First-principles data

DFT-HSE06 gives Y3CuSiSe7 (space group P6_3, No. 173) a theoretical band-gap energy of 2.39 eV. DFT-r2SCAN predicts that rock-salt ScN (space group Fm-3m, No. 225) has a theoretical band-gap energy of 0.33 eV. When it is measured, the band gap is 0.9 eV.